Computed values

1. tetragonal aluminum nitride (AlN) (#136), temperature: 300: DFT (r2SCAN) lattice thermal conductivity along the most conductive direction at 300 K (BTE, r2SCAN) 320.48 W/m·K, isotopically pure average lattice thermal conductivity at 300 K (r2SCAN, BTE) 251.22 W/m·K, four-phonon contribution to the total scattering rate of heat-carrying phonons at 300 K (BTE, r2SCAN) 2.0 %, phonon mean free path at 50% cumulative lattice thermal conductivity at 300 K (BTE, r2SCAN) 306.1 nm, a-axis lattice thermal conductivity at 300 K (r2SCAN, phonon BTE) 216.24 W/m·K, component of the lattice thermal conductivity tensor along b at 300 K (DFT-r2SCAN, BTE) 216.24 W/m·K [measured: AlN (P63mc): thermal conductivity = 170 W/(m K) (manufacturer's data)]